Simulation summary

According to binary-encounter-Bethe (BEB) theory on Hartree-Fock orbitals with an ωB97M-V threshold, gaseous TiF2(NMe2)2 (name: bis(dimethylamido)difluorotitanium) (remark: not checked against measurements; Hartree-Fock's electronic state may differ from DFT's) has a total cross section for ionization by electron impact at 10 eV of 0.250 Å², a total cross section for ionization by electron impact at 12 eV of 0.770 Å², a total cross section for ionization by electron impact at 15 eV of 1.77 Å², a total cross section for ionization by electron impact at 20 eV of 5.18 Å², a total cross section for ionization by electron impact at 30 eV of 11.4 Å² and a total cross section for ionization by electron impact at 50 eV of 17.2 Å².
At the HSE06-D3(BJ)//r2SCAN+rVV10 level, the etch step (*O)Si(CH3)3 + COF2(g) → (*O)SiF(CH3)2 + CH3(COF)(g) (COF2 replacing CH3) on trimethylsilyl-passivated SiO₂ (101) surface (α-cristobalite model) with 2.4 ≡Si-O-SiMe3 and 2.4 OH per nm² (lateral cell area of 1.63 nm²) (remark: r2SCAN+rVV10 missed its lab check on barriers; the saddle may be that of another motion) shows an energy barrier from the adsorbed state of 1.68 eV, an E_TS − E_separated reactants of 1.42 eV, an activation energy of the reverse reaction, measured from the adsorbed products of 3.86 eV and a largest cumulative energy rise from any state to a later one on the reaction and desorption pathway of 1.68 eV.
According to HSE06 on r2SCAN geometries, rhombohedral InGaZnO₄ (R3m) with Sn substituting for 11.1% of the Zn (1.4×10²¹ dopants per cm³) (crystal with separate Ga and Zn layers, neutral dopants in a periodic supercell, undoped r2SCAN lattice parameters, without SOC) (remark: not checked against measurements; its carriers just fill a band of the ordered array, and might be free in a random alloy) has a doping-induced shift of the lowest level of the split conduction band edge of -0.599 eV, a fraction of conduction-band-edge spectral weight in the lowest of the split levels of 85 %, a dopant-induced shift of the second-lowest CBM sublevel of 1.525 eV and an unfolding weight of the second CBM sublevel in order of increasing energy of 14 %.
According to HSE06, the point defect O_As in cubic BAs (remark: this method missed its lab check) has a most positive thermodynamically stable charge state of 1 e and a minimum stable charge q_min of -1 e.